According to RPBE//r2SCAN+rVV10, the reaction Mg* + F* + Htfac(g) → Mg(tfac)* + HF(g) (tfac = trifluoroacetylacetonate) at a top Mg atom (originally bonded to 5 F) on MgF2 (110) (1.58 nm² cell) (remark: not checked against measurements) has a reaction energy of ligand uptake of 0.43 eV. At the rev-vdW-DF2 level, an ordered monolayer of the carboxylic acid C7H6O2 (R-COOH → RCOO* + H*, R = phenyl, H* on a surface anion) on pristine MgO(100) (4.55 molecules per nm², 2 per cell) (remark: not checked against measurements) shows an average reaction energy per adsorbate (uncoated surface and gas as reference, negative = favourable) of -1.73 eV and an area-normalised energy of reaction between the uncoated substrate and the vapour (negative when exothermic) of -7.9 eV/nm². At the transition-state theory on PBEsol with r2SCAN+rVV10's prefactor level, a single Sn adatom at a B step (with a triangular microfacet) of Ir(111) (remark: the same calculation in r2SCAN+rVV10 missed its lab check on barriers) shows a hopping rate per path for step descent at 25 °C of 75000 s⁻¹, a hopping rate per path for step descent at 100 °C of 2.2e+06 s⁻¹, a hopping rate per path for step descent at 250 °C of 1e+08 s⁻¹ and a hopping rate per path for step descent at 400 °C of 8.6e+08 s⁻¹. At the HSE06 on r2SCAN geometries level, an O atom (bonded to 3 In and 1 Ga; 2.34 Å from the defect) at an O vacancy (charge +2; the missing O was bonded to 3 In and 1 Ga; nearest metals In at 2.1 Å, In at 2.2 Å, In at 2.6 Å, Ga at 2.6 Å and In at 3.6 Å) in amorphous ternary oxide containing indium and gallium in a mole ratio of 3 to 1 (remark: such values missed their lab check; a learned potential made the glass) shows a ¹⁷O quadrupole coupling C_Q (eQV_zz/h) of 3.71 MHz. At the r2SCAN molecular dynamics level, one impact of a neutral 25 eV Ar atom on α-cristobalite SiO2(101) with 4.9 OCH3 per nm² (incident along the normal, aimed at a point 0.1 Å from the highest Si atom, on a line that passes 1.24 Å from H 1.9 Å above the top and 1.33 Å from C 0.8 Å above the top, slab at 0 K, at the moment of the greatest force on the projectile) (remark: the total energy wasn't well conserved; one trajectory, not a mean) shows a projectile KE of 12.45 eV. At the HSE level, interstitial C next to interstitial C in 4H-SiC (space group P63mc) (net spin 0 μB at charge +2 and 1 μB at charge +1) (remark: such values missed their lab check) shows an E_rel (q = +2, from the q = +1 geometry) of 0.49 eV, a mean number of phonons emitted (Huang–Rhys factor) on relaxing in charge state +2 from the charge +1 geometry of 6.4, a ħω_eff, charge state q = +2, along the +2/+1 configuration coordinate of 72 meV, an E_rel (q = +1, from the q = +2 geometry) of 0.64 eV, a mean number of phonons emitted (Huang–Rhys factor) on relaxing in charge state +1 from the charge +2 geometry of 6.9 and a ħω_eff, charge state q = +1, along the +2/+1 configuration coordinate of 89 meV. According to rev-vdW-DF2//r2SCAN+rVV10, the reaction BaH2* → Ba vacancy + BaH2(g) at a top Ba atom (originally bonded to 7 F) on BaF2 (111) (1.48 nm² cell) (remark: not checked against measurements) has a desorption energy of the volatile etch product of 5.42 eV. According to HSE, near-interface Ga vacancy in a pseudomorphic Al0.25Ga0.75N/GaN(0001) heterostructure (6.1 Å into the Al0.25Ga0.75N from interface 2, the N face, (000-1), of GaN against Al0.25Ga0.75N, at a site bonded to 4 N) (remark: one site in one model; one charge is only metastable; the defect moves or rebonds away from this site; includes a wider rearrangement of the stack; not converged with the cell's size; this method missed its lab check) has an Et − Ev (+4/+3), GaN of -0.03 eV, a trap depth below the GaN conduction band edge, +4/+3 transition of 3.24 eV, an Et − Ev (+4/+3), Al0.25Ga0.75N of 0.24 eV and a trap depth below the Al0.25Ga0.75N conduction band edge, +4/+3 transition of 3.47 eV. According to optB88-vdW//rev-vdW-DF2, Rh(CH2CHCH2)(CO) adsorbed on silicon-terminated RhSi(011) with the MnP structure (lattice axes b < a < c) and a precoverage of 15.2 Si per nm² (1.58 nm² cell) (remark: the same calculation in rev-vdW-DF2 missed its lab check on clean surfaces) has a formation energy relative to Rh(s), CH4(g), H2O(g) and H2(g) of 3.43 eV. According to LAK on r2SCAN geometries, an O atom (bonded to 2 In and 1 Ga; to 3 In and 1 Ga without the defect; 2.59 Å from the defect) at an O vacancy with one H 3.6 Å away (charge -1; as H on metal; the missing O was bonded to 3 In; the metals nearest to the vacant site are Ga at 1.7 Å, In at 1.7 Å, In at 2.3 Å, In at 3.1 Å and In at 3.1 Å) in amorphous In-Ga-Zn-O (In:Ga:Zn = 3:1:1) (remark: such values missed their lab check; a learned potential made the glass; it may ionize in a larger cell; metals trap two of the electrons, and in HSE06 such forms are almost never as stable as charge +1) has a ¹⁷O quadrupole coupling C_Q (eQV_zz/h) of 4.49 MHz. At the DD-PBE0 on HSE06 geometries level, Rh replacing Ga (Rh(Ga)) in wurtzite gallium nitride (space group P6_3mc, No. 186) (charge -1, spin 3/2, about C3v symmetry, nucleus: Ga with 4 N at 1.90 to 1.97 Å, 3.19 Å from the atom with the most spin, mean of 3 alike) (remark: the isotropic part lacks core polarization) shows an isotropic hf interaction constant a of ⁶⁹Ga of 4.34 MHz and a ⁶⁹Ga anisotropic hyperfine parameter b (A∥ = a + 2b) of -0.71 MHz. According to HSE, La on Hf's site next to Nb on Hf's site in monoclinic HfO2 (space group P21/c) (in its lowest form at each charge) (remark: the supercell may bias an open shell's anisotropy; not checked against measurements) has a variation in defect formation energy with Fermi level at the top of the valence band, charge state +1, isotropic volume change of -1.5% of 188 meV, a variation in defect formation energy with Fermi level at the top of the valence band, charge state +1, isotropic volume change of +1.5% of -238 meV, a ΔE_form (-2% biaxial strain, (001) plane, q = +1, EF at VBM) of 191 meV, a ΔE_form (+2% biaxial strain, (001) plane, q = +1, EF at VBM) of -292 meV, a formation energy change ΔE_form at the VBM for defect charge +1 (uniaxial stress ∥ [100], -1% strain) of -13 meV and a formation energy change ΔE_form at the VBM for defect charge +1 (uniaxial stress ∥ [100], +1% strain) of 0 meV. At the r2SCAN with HSE06 band edges level, Co replacing B (Co(B)) in Al7BN8 (space group Cm, No. 8) (an ordered alloy) (remark: such peaks were too low in GaN; this method missed its lab check on levels) shows a PL peak position for radiative electron capture by the 0 charge state of 2.45 eV. At the ωB97M-V/SMD//B3LYP-D4 level, HF2⁻-induced cleavage of the Si-C bond of SiF3-CH2Cl in water (cluster model of an as-deposited or plasma-treated low-k film) (3 further explicit waters, etchant at 1 mol/L, associative path) (remark: this method missed its lab check) shows a ΔGRC relative to isolated reactants (T = 25 °C) of 26.7 kJ mol⁻¹, a ΔG(INT1, adduct) at 25 °C relative to separated reactants of -16.1 kJ mol⁻¹, a free energy of the Si–F bond-forming/H-transfer transition state TS2 at 25 °C relative to the reactants at infinite separation of 1.7 kJ mol⁻¹, a relative Gibbs energy of the adduct INT2 (25 °C, separated reactants as zero) of -11.4 kJ mol⁻¹, a Gibbs energy of the third transition state relative to the separated reactants (Si-C breaks and 2 H transfers, 25 °C) of 69.7 kJ/mol and a relative Gibbs energy of the post-reaction complex (25 °C, separated reactants as zero) of -149.9 kJ mol⁻¹. At the r2SCAN+rVV10 level, a C atom (bonded to O and Co, and to 3 Co of the surface; one of 2 alike) of intact adsorbed CoCp(CO)2 on bare (0001)-oriented cobalt surface (coverage 1.19 per nm²) shows a d(C–O) of 1.23 Å, a d(C–Co) of 1.86 Å, a shortest C–Co bond length to the surface of 2.02 Å, a d_max(C–Co_surf) of 2.04 Å and a height relative to the topmost heavy atom of the surface before adsorption of 1.6 Å. According to optB86b-vdW, a bilayer of SnSSe (S-Sn-Se from the bottom) on SnSSe (Se-Sn-S from the bottom) in AcB AcB stacking (sites lettered from the bottom, anions in capitals) (remark: not checked against measurements) has a valence-band maximum (VBM) vs. vacuum above the slab of -6.123 eV and an E_CBM w.r.t. the vacuum above the top surface of -5.322 eV. At the transition-state theory with Eckart tunneling on r2SCAN-D4//ωB97X-D3(BJ) level, the gas-phase reaction Co(CH2CHCH2)(CO)3 + H2O2 → Co(OOH)(CO)3 + CH3CHCH2 (remark: the same calculation in ωB97M-V missed its lab check on rates; needs a change of spin, so may be far slower; another path, which needs no crossing of spins, may set the rate) shows a log10 of the HPL rate coefficient (cm³ molecule⁻¹ s⁻¹) on the triplet PES at 100 °C of -31.4, a log10 of the HPL rate coefficient (cm³ molecule⁻¹ s⁻¹) on the triplet PES at 200 °C of -27.4, a log10 of the HPL rate coefficient (cm³ molecule⁻¹ s⁻¹) on the triplet PES at 300 °C of -24.8 and a log10 of the HPL rate coefficient (cm³ molecule⁻¹ s⁻¹) on the triplet PES at 400 °C of -22.9. At the PBE0-D3(BJ)/SMD//B3LYP-D4 with 12 explicit outer waters level, the acid dissociation [As(C2O4)(OH)(H2O)] ⇌ [As(C2O4)(OH)2]⁻ + H⁺ in water (ligand, in any protonation state: oxalate) (remark: the same calculation in ωB97M-V/SMD missed its lab check; the method's mean absolute error on like measurements is 2.2 log units) shows a pKa value at 25 °C of -3.8. At the GGA-PBEsol level, (Sr, Ta)-codoped t-ZrO2 (P42/nmc) with dopants on 3.12% and 6.25% of cation sites, respectively (stress-free, one quasi-random Zr29Ta2SrO64 cell) (remark: not checked against measurements) shows a calculated band gap (counting any defect levels) of 3.85 eV. At the PBEsol on HSE06 geometries level, a pair made of an Al vacancy and Ga replacing Al (V(Al)–Ga(Al)) in wurtzite aluminum nitride (charge -2, spin 1/2, about Cs symmetry, nucleus: Ga with 4 N at 1.91 to 1.95 Å, part of the defect, 1.92 Å from the atom with the most spin) (remark: the isotropic part lacks core polarization) shows an isotropic hf interaction constant a of ⁶⁹Ga of -72.2 MHz and a ⁶⁹Ga anisotropic hyperfine parameter b (A∥ = a + 2b) of 3.17 MHz. At the ωB97M-V/C-PCM//B3LYP-D4 level, the aqueous cleavage of the Si-O bond of Si(OH)3-OC(O)CH3 (a cluster model of deposited SiO2) by water (3 further explicit waters, in pure water, associative path) (remark: this method missed its lab check; rough, as its top isn't a saddle) shows a Gibbs energy of activation at 25 °C taken as the largest increase from the reactants or any preceding minimum of 53.6 kJ mol⁻¹ and a log10 of the pseudo-first-order Eyring rate constant per bond in s⁻¹ at 25 °C in pure water of 3.4. At the HSE level, C on P's site next to Cd on In's site in zinc-blende InP (space group F-43m) (charge -1, spin 1/2, about C3v symmetry, nucleus: P with 3 In at 2.53 to 2.55 Å and 1 Cd at 2.56 Å, 4.3 Å from the atom with the most spin, mean of 3 alike) (remark: the isotropic part lacks core polarization) shows a ³¹P Fermi contact hyperfine constant of 10.6 MHz and a b(³¹P) (A∥ = a + 2b) of 8.83 MHz. At the HSE06 on r2SCAN geometries level, InSb (F-43m) with Sn on 6.25% of the In sites (9.0×10²⁰ cm⁻³) (periodic array of neutral dopants, at the undoped r2SCAN+rVV10 lattice, no spin-orbit coupling) (remark: this method missed its lab check; the sampled k-points may miss some valleys) shows a shift of the absorption edge to higher energy in the dopant-free host with the same number of extra electrons in jellium of 1.192 eV, an optical mass of the pristine host at the same free-electron density with compensating jellium of 0.199 mₑ and a Drude plasma frequency of the pristine host with the same electron concentration and a uniform compensating background of 2.50 eV. At the HSE06 on r2SCAN geometries level, an In atom (bonded to 5 O; 3.98 Å from the defect) at an O vacancy holding one H (charge +1; as H on metal; the missing O was bonded to 3 In; nearest metals In at 2.1 Å, In at 2.2 Å, In at 2.2 Å, In at 3.0 Å and In at 3.5 Å) in amorphous In-Ga-Zn-O (In:Ga:Zn = 4:1:1) (remark: such values missed their lab check, which had only other elements; a learned potential made the glass; the sign means little, as η is near 1) shows a ¹¹⁵In quadrupole coupling C_Q (eQV_zz/h) of 185 MHz. According to HSE06 on r2SCAN geometries, an O atom (bonded to 3 Ga; 3.25 Å from the defect) at interstitial H (charge -1; as a hydroxyl; nearest metals Ga at 2.5 Å, Ga at 2.5 Å, Ga at 2.8 Å, Ga at 2.9 Å and Ga at 3.1 Å) in amorphous Ga2O3 (remark: such values missed their lab check; a learned potential made the glass; metals trap two of the electrons) has a ¹⁷O quadrupole coupling C_Q (eQV_zz/h) of 6.12 MHz. At the rev-vdW-DF2 level, a stack of two α-In2Se3-type Al2Se3 quintuple layers in the AbBcA BaCcB configuration with their tetrahedrally coordinated sides at the outer surfaces (sites lettered from the bottom, anions in capitals) (remark: not checked against measurements) shows a potential step (top vacuum minus bottom vacuum) of 26.3 mV, an interlayer shear mode of rigid layers of 13.8 cm^-1, a wavenumber of the rigid-layer breathing mode of 26.3 cm^-1 and a V_top − V_bottom (mean electrostatic potential at each layer's atoms) of 23.2 mV. According to r2SCAN ΔSCF on r2SCAN+rVV10 geometries, an O atom (in C5MoO5; bonded to C; one of 2 alike) of reacted Mo(CO)6 (split into C5MoO5 (on Ni) and CO (on Ni)) on bare Ni(111) (coverage 1.20 per nm²) (remark: its lab check passed, but had no case like this; other products may be lower; a charge-transfer final state, so the main line may lie higher) has a binding energy of the O 1s photoemission line (zero at the Fermi level, calibrated using one measured line) of 532.27 eV. At the r²SCAN level, fluorine interstitial (F_i) in low-density amorphous InGaZnO4, density 5.24 g/cc (mean over sites) (remark: a learned potential made the glass; not checked against measurements; a lower hop is often missed; one hop doesn't show how mobile it is) shows a lowest single-hop migration barrier of F, charge -1 of 0.92 eV. According to r²SCAN, B at an interstitial site (B(i)) in cobalt monosilicide (space group P2_13, No. 198) (most stable site, B next to 3 Si and 4 Co) has a nearest B–Si separation of 1.95 Å, a nearest B–Co separation of 1.98 Å and a distance from B to the nearest ideal Si lattice site of 1.64 Å. According to r²SCAN, an O atom (neighbours Zn at 2.02 Å (which has 4 O), In at 2.09 Å (6 O), In at 2.21 Å (6 O), In at 2.29 Å (6 O)) in amorphous In-Zn oxide (In:Zn = 5:1) (defect-free, quenched sample 6) (remark: not checked against measurements; a learned potential made the glass) has an initial-state contribution to the O 1s binding energy shift from the average over O atoms in the defect-free film of -0.47 eV. According to PW6B95-D3(BJ)//ωB97X-D3(BJ), the formation of MoH(SH)Cl4 from MoCl4 and H2S by gas-phase oxidative addition (remark: the same calculation in ωB97M-V missed its lab check on activation energies) has a ΔH‡ (298 K, singlet path, vs. separated reactants) of 106.2 kJ mol⁻¹. According to LAK on r2SCAN+rVV10 geometries, hexagonal 2H-MoSe2 (P63/mmc) with Mo sites 4.17% occupied by Os (6.7×10²⁰ dopants/cm³) (bulk layered crystal, periodic array of neutral dopants, at the undoped r2SCAN+rVV10 lattice, site symmetry mm2, no spin-orbit coupling) (remark: not checked against measurements; another form is close in energy, and other methods may prefer it) has a calculated VBM-referenced mean energy of the in-gap impurity band (IB) of 0.45 eV, a calculated lowest energy of the dopant-induced band in the gap, referenced to the top of the valence band of 0.32 eV, a calculated energy above the VBM of the top of the impurity band in the bandgap of 0.52 eV, a filling factor of the impurity band within the energy gap of 100 %, an Os site-projected character of the impurity band (IB) within the bandgap of 22 % and a weight on the first coordination shell of Os of the impurity band (IB) within the bandgap of 10 %.